First-principles data

Crystal, Symmetry, Case, Method, Remark, Result
Mg2InN, -, "(11-20) film, about 8 Å thick (on the ordered crystal's own axes), with Sc for the outermost In", DFT (r2SCAN), -, work function 3.56 eV
Cs2SrMnBr6, P-3m1, "(10-10) surface, 6.7 Å film", SOGGA, -, largest spin moment on one atom 4.418 μB
Hf2CSi, P63/mmc, "Ge substituting for Si, 1 in 8", DFT (r2SCAN), -, density of states within about 0.4 eV of the Fermi level 0.341 states/eV per atom
orthorhombic GeSi2, Fmmm, "neutral Ge vacancy defect (next to 4 Si), 60-site supercell", hybrid DFT (HSE06), -, computed gap between filled and empty levels 0.000 eV
tetragonal Ti2Ir2Co2ZnGa, P-4m2, "Li at the Zn position, 1 of 4 replaced", DFT-PBEsol, -, substitution energy 0.36 eV
Ba4Sn2Bi5, P2/m, -, SG4, -, density of states within about 0.4 eV of the Fermi level 0.503 states/eV per atom
Ra2MgSb2, Ibam, "Cs substituting for Ra, 1 in 12", AK13, -, computed widest gap near the Fermi level 2.148 eV; computed gap between filled and empty levels 0.000 eV
cubic VMnFeAl, F-43m, "(1 1 0) surface, 8.0 Å thick", vdW-DF2, doubtful: it includes the strain energy of another functional's geometry, surface energy 1.92 J/m²
monoclinic Hf2VTe6, C2/m, "two-dimensional (2D) nanosheet, 2 layers thick", r2SCAN+D3(BJ), doubtful, density of states within about 0.2 eV of the Fermi level 0.337 states/eV per atom
monoclinic CoRuP2, P2_1/m, "neutral P-on-Co antisite, 32-site supercell", hybrid DFT (HSE06), -, density of states within about 0.4 eV of the Fermi level 0.192 states/eV per atom
niobium gallium carbide MAX phase, -, "Hf at the Nb position, 1 of 16 replaced", DFT (r2SCAN), -, density of states within about 0.4 eV of the Fermi level 0.383 states/eV per atom
hexagonal Y3Rh2Au3, P-62m, -, MACE-MPA-0 (machine-learned potential), -, lowest optical phonon at the zone centre (negative if imaginary) 63.50 cm⁻¹
trigonal Pb2CdSTe2, P-3m1, "(11-20) surface, 13.0 Å thick", HISS+SOC, "doubtful: the cells may differ in a second way, such as a distortion that only some of them made, so their differences needn't come from the stated change", ionization potential 5.34 eV
β-molybdenum monoboride, -, "Au at the Mo position, x_Au = 12.5%", MS0, -, density of states within about 0.4 eV of the Fermi level 0.396 states/eV per atom
orthorhombic Mn2Fe4CoNi5, Pmm2, -, PET-OMat-S (machine-learned potential), -, volume 11.1 Å³ per atom
Ba2Ga7Sn, P-4m2, "neutral Ga interstitial, 30-atom cell, from the pure elements", DFT-PBEsol, doubtful: two programs disagree under PBEsol, defect formation energy 2.07 eV
orthorhombic Sr2Pd4CuGe3, C222, "Ag at the Pd position (site 2 of 3), 1 of 12 replaced", DFT (r2SCAN), -, density of states within about 0.4 eV of the Fermi level 0.487 states/eV per atom
orthorhombic Al5Ge, Cmmm, "neutral Ge-on-Al antisite (site 3 of 3), 36-atom supercell, Al-rich conditions", DFT-PBEsol, -, defect formation energy -0.02 eV
tetragonal WMoAl2, P4mm, "(1 1 0) surface, 6.8 Å thick", HSE03+SOC, -, computed band gap 0.00 eV
LaNiGe2, Pnma, -, DFT (r2SCAN), -, density of states within about 0.4 eV of the Fermi level 0.396 states/eV per atom
tetragonal Sr2HfTiO6, I4/m, -, SevenNet-0 (machine-learned potential), -, highest zone-centre vibration of the computed cell 793.0 cm⁻¹
rhombohedral Sc2Pd3Sn2, R3m, "(11-20) surface, 6.8 Å thick", r2SCAN+SOC, doubtful: it includes the strain energy of another functional's geometry, surface energy 1.28 J/m²
güggenite (MgCu2O3), -, "Sb at the Mg position, 1 of 8 replaced", DFT-PBEsol, doubtful: two programs disagree under PBEsol, substitution energy 3.50 eV
tetragonal MoRu3Al2, P4/mmm, "(1 0 1) surface, 8.5 Å thick", DFT (LDA), doubtful: it includes the strain energy of another functional's geometry, surface energy 3.17 J/m²